{"formula": "thermal ALD of TiAl on Al-terminated γ-TiAl(110) from Ti(CH3)Cl3, then Al(N(CH3)2)3, then H2", "case": "doses: 10 Pa for 2 s then 100 Pa for 10 s then 100 Pa for 10 s, with 5 s purges", "xc": "a mean-field microkinetic model on r2SCAN+rVV10//rev-vdW-DF2 (worse than guessing on published processes)", "remark": "this model missed its lab check; growth from the precursor alone may be false; the model has no sink for the precursor's carbon, so any that stays limits growth; saturation is unsure, as dense layers rebuild the surface; the slab's lower magnetic state isn't used; no growth of TiAl, with solid TiC favoured; that may be false, as this functional puts deposition too far uphill; the precursor alone deposits more if its residues can form a compound; not yet steady", "net per-cycle Ti growth at 300 °C [atoms/nm²]": 0.099}